First-principles data

[PBEsol on rescaled r²SCAN geometries] Pd [No. 225], P bound to a monovacancy, phosphorus with 8 Pd in its first coordination shell (remark: not checked against measurements; run without spin, though r2SCAN would give the crystal moments): binding energy of interstitial P to the vacancy (positive if they attract, without zero-point energy) = 1.54 eV, binding energy of interstitial P to the vacancy (positive if they attract, with zero-point energy from r2SCAN) = 1.59 eV